First-principles data

When InCl3/a-SiO2 with 4.1 surface OH groups per nm² (intact molecule, surface coverage 0.69 nm^-2) is calculated with HSE06-D3//r2SCAN+rVV10 (remark: the same calculation in r2SCAN+rVV10 missed its lab check; one small patch, and a learned potential made the glass; counts from the monomer, though the vapour can be largely dimers; the surface is metastable, as it has a lower form), the adsorption energy, defined as E(adsorbate/surface) − E(surface) − E(free adsorbate) is -1.46 eV.
We ran ωB97M-V//r2SCAN+rVV10 on SiCl4 on OH-terminated Si(111), all top-layer Si dangling bonds capped by OH (intact molecule, surface coverage 0.87 nm^-2) (remark: not checked against measurements; an idealized termination) and found that its adsorption energy, defined as E(adsorbate/surface) − E(surface) − E(free adsorbate) is -0.35 eV.
When BH2OC(CF3)(CHC(CF3)(O)) adsorbed on Ru(0001) is calculated with rev-vdW-DF2 (remark: this method missed its lab check), the energy of adsorption (negative = exothermic) is -3.19 eV and the E_f vs. BH3(g), H2O(g), CH4(g), HF(g) and H2(g) is 5.00 eV.
When benzotriazole adsorbed on bare Mo(110) (intact molecule, surface coverage 0.89 nm^-2) is calculated with r2SCAN+rVV10 (remark: this method missed its lab check), the adsorption energy, defined as E(adsorbate/surface) − E(surface) − E(free adsorbate) is -4.09 eV.
We ran RPBE-D3//r2SCAN+rVV10 on SO2(ads) on bare monoclinic-phase HfO2(-111) (intact molecule, surface coverage 0.76 nm^-2) (remark: not checked against measurements) and found that its adsorption energy, defined as E(adsorbate/surface) − E(surface) − E(free adsorbate) is -1.53 eV.
We ran ωB97M-V//r2SCAN+rVV10 on AlMe2Cl adsorbed on bare α-Al2O3(0001) (intact molecule, surface coverage 0.73 nm^-2) (remark: not checked against measurements; counts from the monomer, though the vapour can be largely dimers) and found that its adsorption energy, defined as E(adsorbate/surface) − E(surface) − E(free adsorbate) is -4.36 eV.